DFT results

Crystal	Case	Method	Remark	Result
amorphous In-Ga-Zn oxide (In:Ga:Zn = 5:1:6)	O atom (bonded to 2 In and 2 Zn; 3.63 Å from the defect) (the lower in coupling of 2 such) at an O vacancy (charge 0; the missing O was bonded to 2 In and 2 Zn; nearest metals Zn at 1.7 Å, In at 1.8 Å, In at 2.0 Å, Zn at 2.4 Å and Zn at 3.1 Å)	DFT-r2SCAN	such values missed their lab check; a learned potential made the glass; the sign means little, as η is near 1	electric quadrupole coupling constant C_Q of the O-17 nucleus 2.10 MHz; asymmetry parameter of the nuclear quadrupole interaction 0.96
amorphous Ga-Zn oxide (Ga:Zn = 1:2)	O atom (bonded to 2 Ga and 1 Zn; 3.58 Å from the defect) at interstitial H (charge -1; as H on metal; nearest metals Ga at 1.5 Å, Zn at 2.2 Å, Zn at 2.3 Å, Zn at 2.9 Å and Zn at 3.4 Å)	HSE06 on r2SCAN geometries	such values missed their lab check; a learned potential made the glass; usually not the lowest form at this charge	electric quadrupole coupling constant C_Q of the O-17 nucleus 5.31 MHz